[HISS] an O vacancy with added N near the interface of amorphous SiO2 on amorphous InGaZnO4 (model 2), 0.5 Å into the amorphous InGaZnO4 from interface 1 (remark: one site in one model; includes a wider rearrangement of the stack; a lower structure may be missing; not checked against measurements): passivation reaction energy referenced to N2 molecules, with the Fermi level at mid-gap of amorphous InGaZnO4 (negative = exothermic) = 3.13 eV, DFT reaction energy of NH3 passivation with 3/2 H2 by-product, EF at mid-gap in amorphous InGaZnO4 (negative values exothermic) = 4.36 eV